compound & system & method & remark & result \\
\hline
clean silicon (001) surface with a 2×1 reconstruction & reaction SiH2Cl2(g) → SiHCl2* + H* (dissociative adsorption) at neighbouring atoms of two dimers in one row (bare Ge and bare Ge), 2.36 nm² cell & r2SCAN+rVV10 & not checked against measurements & adsorption energy before reaction (negative if bound) -0.45 eV \\
AlN(10-10), with one NH2 on each top Al and one H on each top N & reaction N-AlMe2* + H → N-AlMe* + CH4 (ligand's removal by a hydrogen atom; following N-H* + AlMe3 → N-AlMe2* + CH4; the grafted Al is bonded to one N and one NH2 of the surface), 0.93 nm² cell & rev-vdW-DF2//r2SCAN+rVV10 & not checked against measurements & adsorption energy before reaction (negative if bound) -0.33 eV; reaction energy (from the separated reactants to the separated products) -1.42 eV; reaction energy (from the separated reactants to the adsorbed products, before desorption) -1.55 eV; desorption energy of the gaseous product 0.13 eV \\
amorphous SiO$_2$ with an areal OH density of 4.1 groups/nm² & reaction O-SiHCl2* + H2O → O-SiHCl(OH)* + HCl (co-reactant's ligand exchange; following O-H* + SiHCl3 → O-SiHCl2* + HCl; the grafted Si is bonded to one O of the surface), 1.45 nm² cell & rev-vdW-DF2//r2SCAN+rVV10 & not checked against measurements; one patch of a glass that a learned potential made & adsorption energy before reaction (negative if bound) -0.52 eV; reaction energy (from the separated reactants to the separated products) -0.25 eV; reaction energy (from the separated reactants to the separated products, at the best site found) -0.26 eV; reaction energy (from the separated reactants to the adsorbed products, before desorption) -0.60 eV; desorption energy of the gaseous product 0.35 eV \\
Ge(110) surface with each topmost Ge atom bonded to one H atom & etch step (*Ge)(*GeH)GeF2 + HCl(g) → (*Ge)GeClF2 + *GeH2 (HCl breaking the Ge-Ge chain bond; once the site has reacted with 1 HF), 1.36 nm² cell & r2SCAN+rVV10 & not checked against measurements & adsorption energy before reaction (negative if bound) -0.29 eV; reaction energy (from the separated reactants to the product) 0.31 eV; reaction energy (from the separated reactants to the product, at the best site found) 0.04 eV \\
β-Si$_3$N$_4$(0001) surface with 6.0 NH$_2$/nm² and 6.0 NH/nm² & reaction N-H* + Si2Cl6 → N-Si(SiCl3)Cl2* + HCl (first ligand exchange; SiCl3 = trichlorosilyl), 1.50 nm² cell & ωB97M-V//r2SCAN+rVV10 with a CCSD(T) cluster correction & not checked against measurements & adsorption energy before reaction (negative if bound) -0.75 eV \\
clean Re(0001) surface & etch step HCl(g) → Cl (on 3 Re) + H (on 3 Re) (HCl breaking its H-Cl bond), 1.05 nm² cell & rev-vdW-DF2//r2SCAN+rVV10 & not checked against measurements & adsorption energy before reaction (negative if bound) -0.30 eV; reaction energy (from the separated reactants to the product) -2.26 eV \\
F-terminated Si(111) with one F per top-layer Si atom & etch step (*Si)2SiF2 + HF(g) → (*Si)SiF3 + *SiH (HF breaking the Si-Si back bond; once the site has reacted with 1 F2), 1.15 nm² cell & HSE06-D3(BJ)//r2SCAN+rVV10 & not checked against measurements; an adsorbed atom starts beneath the surface & adsorption energy before reaction (negative if bound) -0.13 eV; reaction energy (from the separated reactants to the product, at the best site found) -1.02 eV \\
InN(0001) with co-adsorbed H on surrounding sites & reaction H2(g) + CH3* → H* + CH4(g) (exchange with a surface group; the molecule's H atom bonds to the surface group's C atom, and the rest of the molecule stays on the surface) at a surface In atom, H on three top atoms in four, a neighbouring In bears H, 1.30 nm² cell & ωB97M-V//r2SCAN+rVV10 & not checked against measurements & adsorption energy before reaction (negative if bound) -0.22 eV; reaction energy (from the separated reactants to the separated products) -0.25 eV; reaction energy (from the separated reactants to the adsorbed products, before desorption) -0.67 eV; desorption energy of the gaseous product 0.42 eV \\
H-covered Si(001)-2×1, with one P atom just under the site & reaction Ge2H6(g) + H* → GeH3* + GeH4(g) (exchange with a surface group; the two bonds swap partners) at a surface Si atom, 2.36 nm² cell & RPBE//r2SCAN+rVV10 & not checked against measurements & adsorption energy before reaction (negative if bound) 0.38 eV; reaction energy (from the separated reactants to the separated products) 0.10 eV; reaction energy (from the separated reactants to the adsorbed products, before desorption) 0.30 eV; desorption energy of the gaseous product -0.20 eV \\
(10$\bar{1}$4) surface of CoCl$_2$ & ligand transfer Cl* + HCOOH → HCOO* + HCl, which hands HCOO to a top Co atom (originally bonded to 5 Cl), 1.49 nm² cell & rev-vdW-DF2//r2SCAN+rVV10 & not checked against measurements & adsorption energy before reaction (negative if bound) -0.75 eV; reaction energy (from the separated reactants to the separated products) 0.32 eV; reaction energy (from the separated reactants to the adsorbed products, before desorption) 0.14 eV; desorption energy of the gaseous product 0.18 eV; reaction energy (from the separated reactants to the separated products, in the surface's lowest form found) 0.22 eV \\
clean Si(001)-2×1 & reaction AsH3(g) → AsH2* + H* (dissociative adsorption; AsH2 goes to the Si atom and H to the C atom) at the two atoms of one dimer (bare Si and bare C), 2.36 nm² cell & rev-vdW-DF2//r2SCAN+rVV10 & not checked against measurements & adsorption energy before reaction (negative if bound) -0.55 eV; reaction energy (from the separated reactants to the product) -2.40 eV \\
hydroxylated β-Ga$_2$O$_3$(010) with 5.8 terminal and 5.8 bridging OH/nm² & reaction O-H* + GaMe3 → O-GaMe2* + CH4 (first ligand exchange), 1.37 nm² cell & ωB97M-V//r2SCAN+rVV10 & not checked against measurements & adsorption energy before reaction (negative if bound) -1.08 eV; reaction energy (from the separated reactants to the separated products) -2.02 eV; reaction energy (from the separated reactants to the adsorbed products, before desorption) -2.23 eV; desorption energy of the gaseous product 0.22 eV \\